DFT (PBEsol) gives the band of the C-C stretch of CH2 bonded to C and Si (mixed with the C-C stretch of CH3 bonded to C; rock of CH3 bonded to C; one mode per cell) at the reacting site after the step O-H* + Si(nPr)(OMe)3 → O-Si(nPr)(OMe)2* + MeOH on amorphous SiO2 with a surface OH density of 4.1 nm⁻² (supercell cross-section 1.5 nm²) (remark: such values missed their lab check in r2SCAN+rVV10; one small patch, and a learned potential made the glass; another conformer than in r2SCAN+rVV10; the product may have lower forms) a vibrational frequency in the harmonic approximation of 891 cm⁻¹.